formula & symmetry & method & remark & result \\
\hline
Mg$_6$Nb$_5$O$_{17}$(PO$_4$) & Cm & r²SCANh & - & energy of formation -2.9 eV per atom \\
La$_3$Cu$_3$Bi$_4$ & I-43d & r²SCANh & - & net moment 0.0 μB per atom \\
(0001) Y$_3$ZrTiSn$_3$ surface & P-6c2 & r2SCAN & on (0001), next to Zr & barrier to splitting gaseous CH4 in r2SCAN 0.42 eV; barrier to splitting adsorbed CH4 in r2SCAN 0.73 eV; transition-state energy for splitting CH4 in r2SCAN 0.42 eV \\
Mg$_2$ZnWN$_4$ & Pmn2$_1$ & r²SCAN+rVV10 & - & density 5.86 g/cm³; energy above competing phases 5 meV/atom; cohesive energy 4.99 eV/atom \\